ωB97M-V/SMD//B3LYP-D4 with no outer waters run on complexation reaction [Zr(OH)4(H2O)2] + C3H4O4 ⇌ [Zr(C3H2O4)(OH)2(H2O)3] + H2O in aqueous medium, ligand, in any protonation state: malonate (remark: not checked against measurements, and ωB97M-V/SMD's mean absolute error on binding constants is 8.1 log units) finished: log10 equilibrium constant (25 °C) = 8.9, standard Gibbs free energy of reaction at 25 °C = -51.0 kJ/mol
r2SCAN molecular dynamics run on fluorinated α-Al2O3(0001), with 15.3 bridging F per nm², recoil ejection of AlF from the surface, kick along the outward normal to the group AlF as a whole with ligands that it shared with its neighbours, which has 3 Al-O, 2 Al-F and 1 F-Al bonds to the surface and whose Al lies 0.84 Å below the highest atom, 1.37 nm² cell at 0 K, one trajectory after a recoil of 7.416 eV (remark: may be off, as the trajectory didn't conserve energy well) finished: restoring force on AlF at 154.67 fs = -3.78 eV/Å
r2SCAN+rVV10//rev-vdW-DF2 run on the reaction CF3CO* → CF3* + CO* on Rh(111) precovered with 6.0 O per nm², 1.01 nm² cell (remark: not checked against measurements; the slab's lower magnetic state isn't used) finished: reaction energy with each species adsorbed separately = -0.98 eV
r2SCAN+rVV10//rev-vdW-DF2 run on the reaction cyclo[CH(SiCl2)CHCHCHCH]* → (Cp)* + SiCl2* on Si-terminated NiSi2(111) (remark: not checked against measurements) finished: reaction energy with each species adsorbed separately = 0.90 eV
r2SCAN-D4/SMD//B3LYP-D4 with no outer waters and a literature proton hydration energy run on acid dissociation [Co(CH2N5)(H2O)5]⁺(aq) ⇌ [Co(CH2N5)(OH)(H2O)3](aq) + H2O + H⁺(aq), ligand, in any protonation state: 5-aminotetrazolate (remark: the same calculation in ωB97M-V/SMD missed its lab check; the method's mean absolute error on like measurements is 4.0 log units) finished: pK_a at 25 °C = 9.1
B2GP-PLYP-D3(BJ)//ωB97X-D3(BJ) run on gas-phase dissociative ionization e⁻ + MoCl3(OiPr) → MoCl3 + OiPr⁺ (rearranged) + 2 e⁻ (remark: not checked against measurements) finished: 0 K thermochemical threshold energy = 9.22 eV
r2SCAN ΔSCF on r2SCAN+rVV10 geometries run on dried amorphous SiO2, with strained, exposed Si and 1.4 free OH per nm², surface O atom (bonded to Si, and to Al of the adsorbate; 1.0 Å below the adsorbate-free surface's top heavy atom) beside reacted AlMe3 (split into C2H6Al (on O) and CH3 (on Si)), coverage 0.69 per nm² (remark: its lab check passed, but had no case like this; one small patch, and a learned potential made the glass; the surface is metastable, as it has a lower form; other products may be lower) finished: BE(O 1s) relative to E_vac of the surface prior to adsorption (single-line experimental calibration) = 536.58 eV, ΔBE(O 1s) vs. the substrate peak = -1.59 eV, initial-state contribution to the substrate-referenced oxygen 1s binding-energy shift = -1.43 eV, final-state term of ΔE_B(O 1s) relative to the substrate peak = -0.16 eV
LAK ΔSCF on r2SCAN geometries run on low-density non-crystalline InGaZnO4 (mass density 4.75 g/cm³), O atom (neighbours Ga at 1.92 Å (which has 4 O), In at 2.04 Å (5 O), In at 2.08 Å (4 O); 2.49 Å from the defect) at an O vacancy holding one H (charge -1; as H on metal; the missing O was bonded to 1 In, 1 Ga and 2 Zn; nearest metals Zn at 1.7 Å, Ga at 2.0 Å, Zn at 2.3 Å, In at 2.5 Å and Zn at 3.2 Å) (remark: not checked against measurements; a learned potential made the glass; it may ionize in a larger cell; metals trap two of the electrons, and in HSE06 such forms are almost never as stable as charge +1; without the cell's charged background, about 0.2 eV higher per unit of positive charge) finished: O 1s core-level shift (CLS) from the mean O binding energy in the pristine film = -0.24 eV